Computed values

- MgAuIn (F-43m), Sn substituting for In, 1 in 16: MACE-MPA-0 (machine-learned potential) substitutional energy -0.16 eV
- tavorite-type FeSO₄F (C2/c, monoclinic), Ti_Fe, 1-in-4 replacement: r2SCAN+rVV10 (remark: not the ground state) substitutional energy -4.92 eV
- NiRhScSi₃ (C2/m, monoclinic): DFT-HSE06 mean density of states in a window of roughly ±0.4 eV centred on EF 0.289 states/eV per atom
- hexagonal β-CuCNS, Re_Cu, 1-in-8 replacement: DFT-HSE06 a-axis length 3.823 Å, lattice parameter c 11.11 Å, mean separation between the doped site and its nearest neighbour (NN) 1.996 Å, lattice volume change on a per-atom basis -2.074 %